First-principles data

antimony(III) oxyfluoride in No. 4 by DD-RSH-CAM → theoretical Eg (direct) 5.558 eV
Al7NAs6 in R3 by r²SCAN → theoretical energy gap 1.65 eV